Computed values

Compound & Space group & System & Method & Remark & Result \\
\hline
amorphous SiO2 with 4.1 OH/nm² & - & reaction O-SiMe(OMe)2* + H2O → O-SiMe(OH)(OMe)* + MeOH (co-reactant's ligand exchange; following O-H* + SiMe(OMe)3 → O-SiMe(OMe)2* + MeOH; the grafted Si is bonded to one O of the surface), surface cell area 1.45 nm² & ωB97M-V//r2SCAN+rVV10 with a CCSD(T) cluster correction & r2SCAN+rVV10 missed its lab check on barriers; one patch of a glass that a learned potential made & activation barrier (from the adsorbed state) 1.22 eV; transition-state energy (relative to the separated reactants) 0.75 eV; reverse barrier (from the adsorbed products) 0.95 eV \\
transfer of one oxygen atom from HCOOH* to the surface, leaving CHOH*, on Ru(0001) initially covered with 1.9 EtCp groups/nm² & - & 1.59 nm² surface supercell & harmonic transition-state theory on RPBE//rev-vdW-DF2 & - & log10 of the forward rate constant in s⁻¹ (200 °C) -0.5; log10 of the forward rate constant in s⁻¹ (300 °C) 1.7; log10 of the forward rate constant in s⁻¹ (400 °C) 3.3 \\
isolated Co adatom on Co-doped Mo(110) (25% substitution in the first layer) & - & - & transition-state theory on RPBE with PBEsol's prefactor & not checked against measurements; the added element's arrangement is assumed & rate per path of hopping in the easiest direction (25 °C) 80 s⁻¹; rate per path of hopping in the easiest direction (100 °C) 11000 s⁻¹; rate per path of hopping in the easiest direction (250 °C) 3e+06 s⁻¹; rate per path of hopping in the easiest direction (400 °C) 6.6e+07 s⁻¹ \\
4H-SiC & - & yttrium on the carbon site (Y(C)), 4H, C k site, +3 charge state, off-center Y, resembling a vacancy–interstitial pair & DFT-HSE06 & from a small supercell, whose images affect the defect strongly & on-site force constant of Y (softest direction) 11.1 eV/Å²; on-site force constant of Y (intermediate direction) 18.0 eV/Å²; on-site force constant of Y (stiffest direction) 39.6 eV/Å² \\
Ga2O3 (amorphous) & - & O atom (neighbours Ga at 1.85 Å (which has 4 O), Ga at 1.86 Å (4 O), Ga at 1.91 Å (3 O); 2.91 Å from the defect) at an O vacancy holding one H (charge 0; as H on metal; the missing O was bonded to 3 Ga; nearest metals Ga at 1.8 Å, Ga at 2.0 Å, Ga at 2.2 Å, Ga at 3.2 Å and Ga at 3.3 Å) & HSE06 on r2SCAN geometries & a learned potential made the glass; this form is never the stable one in HSE06 & net s spin on the atom (in its PAW sphere) 0.011 electrons; net p spin on the atom (in its PAW sphere) 0.037 electrons \\
beta-Si3N4 & - & palladium on the silicon site (Pd(Si)) & DD-RSH-CAM & less sure for a partly filled d or f shell & transition level above valence band (+1/0) 0.75 eV; transition level below conduction band (+1/0) 6.13 eV; transition level above valence band (0/-1) 1.64 eV; transition level below conduction band (0/-1) 5.24 eV; transition level above valence band (-1/-2) 3.16 eV; transition level below conduction band (-1/-2) 3.72 eV \\
gaseous SiOBr2 & - & name: dibromooxosilicon & CCSD(T)//ωB97X-D3(BJ) & - & vertical ionization energy 10.99 eV; adiabatic ionization energy 10.45 eV \\
aqueous reaction of NH3 with the Si model cluster SiH3-SiH3 that cleaves its Si–Si bond & - & reactants plus 3 explicit H2O, etchant conc. 1 M, direct non-adduct route & PBE0-D3(BJ)/SMD//B3LYP-D4 & this method missed its lab check; the change with temperature is unreliable & log10 of the Eyring rate per bond in s⁻¹ (80 °C, 1 mol/L of etchant) -9.6 \\
unpassivated, adsorbate-free Si(001) surface, 2×1 & - & reaction Ge2H6(g) → Ge2H5* + H* (dissociative adsorption; Ge2H5 goes to the Ge atom and H to the Si atom) at neighbouring atoms of two dimers in one row (bare Si and bare Ge), surface cell area 2.36 nm² & transition-state theory on r2SCAN+rVV10 & this method missed its lab check on barriers & log10 of the rate of crossing the barrier in s⁻¹ (from the gas at 1 Torr, per free site, 400 °C) 3.9; log10 of the rate of crossing the barrier in s⁻¹ (from the gas at 1 Torr, per free site, 600 °C) 3.2; log10 of the rate of crossing the barrier in s⁻¹ (from the gas at 1 Torr, per free site, 800 °C) 2.9; log10 of the rate of crossing the barrier in s⁻¹ (from the gas at 1 Torr, per free site, 1000 °C) 2.6; log10 of the rate constant of crossing the barrier in s⁻¹ (from the adsorbed state, 400 °C) 10.1; log10 of the rate constant of crossing the barrier in s⁻¹ (from the adsorbed state, 600 °C) 10.4 \\
V_O in a-InGaZnO4 (cooling rate 3 K/ps) & - & realization no. 4 of the 168-atom cell & HISS & a learned potential made the glass; not checked against measurements & long-range migration barrier from the deepest site (charge +2) 2.14 eV \\
adsorbed Al atom on Al/Zr-terminated ZrAl(001) (CrB structure) & - & non-reconstructed surface & PBEsol + transition-state theory with r2SCAN vibrations & the same calculation in r2SCAN missed its lab check on pure metals' adatoms; no saddle was resolved above the path's highest minimum; the saddle point is unconfirmed; uses lower magnetic states in which it wasn't relaxed; this ideal face wouldn't be stable in equilibrium & log10 of the defect's own diffusion coefficient in cm²/s at 300 °C (across [100]) -16.3 \\
interstitial Cu in amorphous InGaZnO4 & - & EF at midgap & PBEsol on r2SCAN geometries & not checked against measurements; a learned potential made the glass & most stable charge state 2 e \\
a-InGaZnO (In:Ga:Zn = 3:1:2) & - & In atom (bonded to 6 O; 3.41 Å from the defect) at an O vacancy (charge 0; the missing O was bonded to 3 In and 1 Zn; nearest metals Zn at 1.5 Å, In at 2.0 Å, In at 2.4 Å, In at 2.7 Å and In at 3.4 Å) & DFT-r2SCAN & such values missed their lab check, which had only other elements; a learned potential made the glass; includes a lasting rearrangement of the glass & quadrupole coupling C_Q of ¹¹⁵In 163 MHz; field-gradient asymmetry η 0.43 \\
decomposition of chemisorbed or physisorbed CH3CN to surface-bound CH2CN and H on Co/Si-terminated CoSi(100) & - & - & harmonic transition-state theory on rev-vdW-DF2 & this method missed its lab check on barriers & log10 of the forward rate constant in s⁻¹ (200 °C) 2.6; log10 of the forward rate constant in s⁻¹ (300 °C) 4.4; log10 of the forward rate constant in s⁻¹ (400 °C) 5.6; log10 of the backward rate constant in s⁻¹ (300 °C, per site at unit coverages) 8.2; log10 of the reaction probability per collision from the gas (300 °C) -1.1 \\
amorphous HfO2 with 6.7 OH groups/nm² & - & reacted MoOCl4 (split into Cl3MoO (on O) and Cl (on Hf)), coverage 0.84 × 10¹⁴ cm⁻² & r2SCAN on r2SCAN+rVV10 geometries & one small patch, and a learned potential made the glass; other products may be lower & shift of the vacuum level by the adsorbate (relative to the adsorbate-free surface) 1.51 eV \\
WSi2 & I4/mmm & Cu migration by the vacancy mechanism, on Si's site, paired with a vacancy of Si & DFT-r2SCAN & not checked against measurements; activation energies built on it missed their lab check & migration barrier (within the (001) plane) 0.65 eV; upper bound on the migration barrier (in all three dimensions) 1.89 eV; top of the highest hop in which the guest moves (above the lowest guest-vacancy pair) 0.65 eV \\
Si(110) with a monolayer of H (one on each outermost Si atom) & - & etch step (*Si)(*SiH)2Si(OH) + HF(g) → (*Si)(*SiH)SiF(OH) + *SiH2 (HF breaking the Si-Si chain bond), 1.25 nm² supercell & r2SCAN+rVV10 & - & zero-point correction to the activation barrier (from the adsorbed state) -0.12 eV; zero-point correction to the transition-state energy (relative to the separated reactants) -0.05 eV; zero-point correction to the adsorption energy before reaction 0.08 eV; zero-point correction to the reaction energy (from the separated reactants to the product) 0.04 eV \\
GaN:S (P63mc, [S] = 1.2×10²¹ cm⁻³, 2.78% of N sites) & - & periodic charge-neutral doping, pristine r2SCAN lattice constants, SOC not included & HSE06 on r2SCAN geometries & this method missed its lab check & Fermi level above the valence band edge 4.457 eV; rise of the absorption edge 1.457 eV; optical effective mass of the electrons 0.441 m_e; unscreened plasma energy 1.95 eV \\
the reaction SiCl3F* → SiCl2F* + Cl* on Si-terminated tetragonal MoSi2(112) & - & - & optB88-vdW//rev-vdW-DF2 & not checked against measurements & reaction energy (each species adsorbed separately) -1.34 eV \\
perovskite CaTiO3 & - & (001) film clamped to the lattice of SrRuO3, space group Pmn21, pseudocubic axes a ≤ b & DFT (LDA) & not checked against measurements & mean polar displacement of Ti along a 0.095 Å; mean polar displacement of Ti along b 0.095 Å; mean polar displacement of Ti along c 0.000 Å \\
one K atom on free-standing monolayer 1T-SnS2 with two S vacancies, one in each face and as close as they can be & - & - & rev-vdW-DF2 on r2SCAN+rVV10 geometries & the same calculation in r2SCAN+rVV10 missed its lab check; the highest hop lies on one face, not in the crossing & energy relative to the free atom (at the transition state for passing through) -1.29 eV; energy relative to an adatom on the pristine sheet (at the transition state for passing through) 1.36 eV \\
elementary step Ta(C2H5)Cl4(ads) + H(ads) → TaCl4(ads) + C2H6(ads) on the Al-terminated (110) surface of Al3Ta & - & - & rev-vdW-DF2 & this method missed its lab check; a lower minimum lies just before the saddle & activation barrier from the separately adsorbed reactants 0.25 eV \\
third transition state in the aqueous cleavage of the Si-O bond of Si(OH)F2-OSiH3 (a cluster model of SiO2) by water (helped by H3PO4) & - & 3 further explicit waters, etchant at 1 mol/L, associative path; at this point: H transfer & B3LYP-D4/C-PCM & - & Si-O distance (bond to the leaving group) 1.805 Å; magnitude of the imaginary frequency 588 cm-1 \\
bare monoclinic ZrO2(-111) & - & N atom (in C6H18N3Zr; bonded to 2 C and Zr) of reacted Zr(NMe2)4 (split into C6H18N3Zr (on O and Zr) and C2H6N (on Zr)), coverage 0.75 per nm² & HSE06 ΔSCF on r2SCAN+rVV10 geometries & its lab check passed, but had no case like this; other products may be lower & core-level N 1s binding energy (from the vacuum level of the adsorbate-free surface, calibrated to one measured line) 402.86 eV \\